First-principles data

| crystal | space group | case | theory | result |
|---|---|---|---|---|
| Au₂Pt₉Mn | P4/mmm, no. 123 | - | LDA | magnetic moment per atom 0.36 μB/atom |
| La4As2SbBi | P2/m | -1.2% uniaxial strain along [100] | HSE | DOS within ~0.2 eV of EF 0.067 states/eV per atom |